First-principles data

Task: estimate the transition-state theory on rev-vdW-DF2//r2SCAN+rVV10 result for TiI4 adsorbed on bare TiN(100) (1.16 nm² cell) (remark: not checked against measurements).
Answer: Ea(molecular desorption, 250 °C) in the Arrhenius rate law 3.73 eV, log10 of the rate constant for non-dissociative desorption in s⁻¹ at 150 °C -26.1, log10 of the rate constant for non-dissociative desorption in s⁻¹ at 250 °C -17.6, log10 of the rate constant for non-dissociative desorption in s⁻¹ at 350 °C -11.8 and log10 of the rate constant for non-dissociative desorption in s⁻¹ at 450 °C -7.7

Task: estimate the transition-state theory on rev-vdW-DF2//r2SCAN+rVV10 result for bis(2,4-dimethylpentadienyl)ruthenium adsorbed on amorphous HfO₂ surface bearing 6.7 OH groups per nm² (surface cell area 1.19 nm²) (remark: not checked against measurements; one patch of a glass that a learned potential made).
Answer: Ea(molecular desorption, 250 °C) in the Arrhenius rate law 1.08 eV, log10 of the rate constant for non-dissociative desorption in s⁻¹ at 150 °C 5.0, log10 of the rate constant for non-dissociative desorption in s⁻¹ at 250 °C 7.5, log10 of the rate constant for non-dissociative desorption in s⁻¹ at 350 °C 9.1 and log10 of the rate constant for non-dissociative desorption in s⁻¹ at 450 °C 10.3

Q: What does transition-state theory on HSE06-D3(BJ)//r2SCAN+rVV10 give for tetrakis(dimethylamido)molybdenum adsorbed on β-Si₃N₄(0001) slab carrying 6.0 OH and 6.0 NH surface groups per nm² (surface cell area 1.50 nm²) (remark: not checked against measurements; the slab has a lower form)?
A: The Ea(molecular desorption, 250 °C) in the Arrhenius rate law is 0.88 eV, the log10 of the rate constant for non-dissociative desorption in s⁻¹ at 150 °C is 7.3, the log10 of the rate constant for non-dissociative desorption in s⁻¹ at 250 °C is 9.4, the log10 of the rate constant for non-dissociative desorption in s⁻¹ at 350 °C is 10.7 and the log10 of the rate constant for non-dissociative desorption in s⁻¹ at 450 °C is 11.7.

Task: estimate the transition-state theory on r2SCAN+rVV10 result for tetrakis(dimethylamido)hafnium adsorbed on a full inhibitor layer of butylphosphonic acid (bound by BuPO3H2 + OH* → PC4H10O3* + H2O; 3.4 per nm²), less one molecule per cell, on amorphous SiO2 with 4.1 OH per nm² (1.45 nm² cell) (remark: not checked against measurements; one patch of a glass that a learned potential made; the slab has a lower form; with estimated vibrations).
Answer: Ea(molecular desorption, 250 °C) in the Arrhenius rate law 1.27 eV, log10 of the frequency factor for molecular desorption in s⁻¹ at 250 °C 22.3, log10 of the rate constant for non-dissociative desorption in s⁻¹ at 150 °C 7.1, log10 of the rate constant for non-dissociative desorption in s⁻¹ at 250 °C 10.0 and log10 of the rate constant for non-dissociative desorption in s⁻¹ at 350 °C 12.0

Q: What does transition-state theory on optB88-vdW//r2SCAN+rVV10 give for trichloro(cyclopentadienyl)hafnium adsorbed on bare C54-TiSi2(001) (1.57 nm² cell) (remark: not checked against measurements; includes a rearrangement of the surface; the slab has a lower form)?
A: The Ea(molecular desorption, 250 °C) in the Arrhenius rate law is 2.74 eV, the log10 of the rate constant for non-dissociative desorption in s⁻¹ at 150 °C is -13.3, the log10 of the rate constant for non-dissociative desorption in s⁻¹ at 250 °C is -7.1, the log10 of the rate constant for non-dissociative desorption in s⁻¹ at 350 °C is -2.8 and the log10 of the rate constant for non-dissociative desorption in s⁻¹ at 450 °C is 0.2.

Q: What does transition-state theory on rev-vdW-DF2//r2SCAN+rVV10 give for MoF6 adsorbed on clean Ru(0001) (surface cell area 1.01 nm²) (remark: this method missed its lab check on desorption)?
A: The Ea(molecular desorption, 250 °C) in the Arrhenius rate law is 1.42 eV, the log10 of the rate constant for non-dissociative desorption in s⁻¹ at 150 °C is 0.7, the log10 of the rate constant for non-dissociative desorption in s⁻¹ at 250 °C is 3.9, the log10 of the rate constant for non-dissociative desorption in s⁻¹ at 350 °C is 6.1 and the log10 of the rate constant for non-dissociative desorption in s⁻¹ at 450 °C is 7.6.

Q: What does transition-state theory on r2SCAN+rVV10 give for (cyclopentadienyl)tris(dimethylamido)hafnium adsorbed on a full inhibitor layer of 1,3-dimethylimidazol-2-ylidene (bound by IMe → C5H7N2* + ½ H2; 3.4 per nm²), less one molecule per cell, on clean W(110) (surface cell area 1.48 nm²) (remark: not checked against measurements; with estimated vibrations)?
A: The Ea(molecular desorption, 250 °C) in the Arrhenius rate law is 0.90 eV, the log10 of the frequency factor for molecular desorption in s⁻¹ at 250 °C is 19.1, the log10 of the rate constant for non-dissociative desorption in s⁻¹ at 150 °C is 8.3, the log10 of the rate constant for non-dissociative desorption in s⁻¹ at 250 °C is 10.4 and the log10 of the rate constant for non-dissociative desorption in s⁻¹ at 350 °C is 11.8.

Task: estimate the transition-state theory on optB88-vdW//r2SCAN+rVV10 result for bis(cyclopentadienyl)ruthenium adsorbed on clean Mo(110) (surface cell area 1.12 nm²) (remark: not checked against measurements; crowded by its periodic images; the adsorbed molecule has a nearly broken bond).
Answer: Ea(molecular desorption, 250 °C) in the Arrhenius rate law 3.61 eV, log10 of the rate constant for non-dissociative desorption in s⁻¹ at 150 °C -25.8, log10 of the rate constant for non-dissociative desorption in s⁻¹ at 250 °C -17.6, log10 of the rate constant for non-dissociative desorption in s⁻¹ at 350 °C -12.0 and log10 of the rate constant for non-dissociative desorption in s⁻¹ at 450 °C -8.0

Q: What does transition-state theory on ωB97M-V//r2SCAN+rVV10 give for bis(ethylcyclopentadienyl)ruthenium adsorbed on a full inhibitor layer of ethanol (bound by EtOH + OH* → C2H5O* + H2O; 5.4 per nm²) on amorphous Al₂O₃ surface bearing 7.2 OH groups per nm² (surface cell area 1.11 nm²) (remark: not checked against measurements; one patch of a glass that a learned potential made; the slab has a lower form; with estimated vibrations)?
A: The Ea(molecular desorption, 250 °C) in the Arrhenius rate law is 0.79 eV, the log10 of the rate constant for non-dissociative desorption in s⁻¹ at 150 °C is 8.8, the log10 of the rate constant for non-dissociative desorption in s⁻¹ at 250 °C is 10.6 and the log10 of the rate constant for non-dissociative desorption in s⁻¹ at 350 °C is 11.9.

Task: estimate the transition-state theory on r2SCAN+rVV10 result for tricarbonyl(1,3-cyclohexadiene)ruthenium adsorbed on monoclinic ZrO₂(-111), hydroxylated (4.5 bridging OH per nm²) (surface cell area 1.33 nm²) (remark: not checked against measurements).
Answer: Ea(molecular desorption, 250 °C) in the Arrhenius rate law 0.78 eV, log10 of the frequency factor for molecular desorption in s⁻¹ at 250 °C 18.3, log10 of the rate constant for non-dissociative desorption in s⁻¹ at 150 °C 9.0, log10 of the rate constant for non-dissociative desorption in s⁻¹ at 250 °C 10.8, log10 of the rate constant for non-dissociative desorption in s⁻¹ at 350 °C 12.0 and log10 of the rate constant for non-dissociative desorption in s⁻¹ at 450 °C 12.8

Task: estimate the transition-state theory on HSE06-D3(BJ)//r2SCAN+rVV10 result for (cyclopentadienyl)trimethoxohafnium adsorbed on amorphous MoO3 with 4.1 OH per nm² (a model of molybdenum's native oxide) (1.46 nm² cell) (remark: not checked against measurements; includes a rearrangement of the surface; one patch of a glass that a learned potential made).
Answer: Ea(molecular desorption, 250 °C) in the Arrhenius rate law 1.44 eV, log10 of the rate constant for non-dissociative desorption in s⁻¹ at 150 °C 5.3, log10 of the rate constant for non-dissociative desorption in s⁻¹ at 250 °C 8.6, log10 of the rate constant for non-dissociative desorption in s⁻¹ at 350 °C 10.8 and log10 of the rate constant for non-dissociative desorption in s⁻¹ at 450 °C 12.4

Task: estimate the transition-state theory on rev-vdW-DF2//r2SCAN+rVV10 result for bis(cyclopentadienyl)dihydridomolybdenum adsorbed on bare Pt(111) (1.07 nm² cell) (remark: this method missed its lab check on desorption; its electronic state is in doubt; the adsorbed molecule has a nearly broken bond).
Answer: Ea(molecular desorption, 250 °C) in the Arrhenius rate law 2.80 eV, log10 of the rate constant for non-dissociative desorption in s⁻¹ at 150 °C -14.3, log10 of the rate constant for non-dissociative desorption in s⁻¹ at 250 °C -7.9, log10 of the rate constant for non-dissociative desorption in s⁻¹ at 350 °C -3.6 and log10 of the rate constant for non-dissociative desorption in s⁻¹ at 450 °C -0.5

Q: What does transition-state theory on optB88-vdW//r2SCAN+rVV10 give for (cyclopentadienyl)tris(dimethylamido)hafnium adsorbed on a full inhibitor layer of acetylacetone (enol) (bound by Hacac → C5H7O2* + ½ H2; 2.7 per nm²), less one molecule per cell, on bare Cu(111) (1.48 nm² cell) (remark: not checked against measurements; with estimated vibrations)?
A: The Ea(molecular desorption, 250 °C) in the Arrhenius rate law is 1.19 eV, the log10 of the rate constant for non-dissociative desorption in s⁻¹ at 150 °C is 4.9, the log10 of the rate constant for non-dissociative desorption in s⁻¹ at 250 °C is 7.6 and the log10 of the rate constant for non-dissociative desorption in s⁻¹ at 350 °C is 9.4.